Q: What does r²SCAN+rVV10 give for GaNbMoO7 (P-1)?
A: The calculated density is 5.54 g/cc, the signed distance to the hull of all other phases (positive above) is 32 meV/atom and the atomization energy per atom is 5.96 eV atom⁻¹.

Task: estimate the r2SCAN meta-GGA result for boron oxide (B2O3) (Pbcn).
Answer: shear modulus G 171 GPa and Young's modulus (Y) 380 GPa
In the lab, B2O3 (amorphous, glass) shows a shear modulus of 6.7 GPa (ultrasonic) and a Young's modulus of 17.4 GPa (ultrasonic).

Q: What does r2SCAN meta-GGA give for a (11-26) slab of Pd15P2 (R-3)?
A: The surface energy σ is 1.52 J/m^2.

Q: What does r²SCAN+rVV10 give for SrGe4 (P-3m1)?
A: The shear modulus G is 42 GPa and the Young's modulus (Y) is 102 GPa.

Q: What does r²SCAN+rVV10 give for IrO2(NO2)(NO3) (P312)?
A: The calculated density is 4.46 g/cc, the signed distance to the hull of all other phases (positive above) is 140 meV/atom, the atomization energy per atom is 4.02 eV atom⁻¹ and the DOS at the Fermi level is 0.27 per eV per atom.

Q: What does the learned potential PET-MAD, at its own relaxed structure and not DFT's give for Ti3Ru10B6 (P-62m)?
A: The equilibrium volume predicted by a machine-learned interatomic potential is 11.70 Å3/atom, the E_f (MLIP energies, MLIP-relaxed geometries) is -0.416 eV atom⁻¹ and the ML-potential decomposition energy (negative if stable, all structures relaxed with the same potential) is 138 meV/atom.

Task: estimate the r2SCAN meta-GGA result for cubic perovskite strontium chromite (no spin).
Answer: shear modulus G 112 GPa and Young's modulus (Y) 286 GPa

Task: estimate the r2SCAN meta-GGA result for Y3Ni6N (C2/m).
Answer: calculated density 7.02 g/cc, signed distance to the hull of all other phases (positive above) 90 meV/atom, atomization energy per atom 5.09 eV atom⁻¹ and DOS at the Fermi level 0.64 per eV per atom

Q: What does r²SCAN+rVV10 give for InAlSe2 (C2/c)?
A: The volume per atom is 26.1 Å3/atom.

Task: estimate the r2SCAN meta-GGA result for Li3PdTe2 (Immm).
Answer: calculated density 4.70 g/cc, signed distance to the hull of all other phases (positive above) 192 meV/atom, atomization energy per atom 3.02 eV atom⁻¹ and DOS at the Fermi level 0.28 per eV per atom

Q: What does PBEsol+DMFT at 600 K, paramagnetic give for NbV2O3 (P4/mmm) (double counting: following, bands: pbesol, kelvin: 600)?
A: The calculated paramagnetic-phase band gap from dynamical mean-field theory is 0.0 eV, the effective mass enhancement from dynamical mean-field theory is 2.43, the linear specific-heat coefficient γ (DMFT, per f.u.) is 24.7 mJ/(mol K²), the DMFT persistent local moment is 1.01 μ_B and the instantaneous local moment from dynamical mean-field theory is 1.99 μ_B.

Q: What does r²SCAN+rVV10 give for Sn2VO4F (P21)?
A: The calculated density is 5.80 g/cc, the signed distance to the hull of all other phases (positive above) is 54 meV/atom and the atomization energy per atom is 5.19 eV atom⁻¹.

Q: What does r2SCAN meta-GGA give for the (110) surface of PtZnSi (F-43m)?
A: The surface energy σ is 1.22 J/m^2.

Q: What does r2SCAN meta-GGA give for TiGeRuO6 (Cmm2)?
A: The volume per atom is 10.1 Å3/atom.

Q: What does r2SCAN meta-GGA give for Mn3PtH (P-4m2)?
A: The calculated density is 10.01 g/cc, the signed distance to the hull of all other phases (positive above) is 14 meV/atom, the atomization energy per atom is 3.91 eV atom⁻¹ and the DOS at the Fermi level is 0.48 per eV per atom.

Q: What does r2SCAN meta-GGA give for Ca3LaAlAs4 (Cc)?
A: The volume per atom is 26.3 Å3/atom.